Computed values

With hybrid DFT (HSE06), we obtain for tetragonal KLaIrH₅ (P4/nmm, #129) a theoretical E_gap of 0.71 eV.
Calculations on tetragonal LiFeS₂ (I-42d, #122) with hybrid DFT (HSE06) yield a theoretical E_gap of 2.56 eV.
Calculations on tetragonal Li₁₀Mn₂O₇ (I-4m2, #119) with DFT (r2SCAN) yield a theoretical E_gap of 1.98 eV.
With hybrid DFT (HSE06), we obtain for monoclinic AgHgOBr (P2₁/c, #14) a theoretical E_gap of 1.90 eV.
With DFT (r2SCAN), we obtain for Eu2IrGa (Amm2) a theoretical E_gap of 0.00 eV.
With hybrid DFT (HSE06), we obtain for tetragonal LiSr₂AlO₄ (I-4, #82) a theoretical E_gap of 5.63 eV.
Calculations on BaEr2Se4 (Pnma) with HSEsol (remark: 4f levels left out) yield a theoretical E_gap of 1.96 eV.
With hybrid DFT (HSE06), we obtain for LiYO2 (R-3m) a theoretical E_gap of 6.06 eV.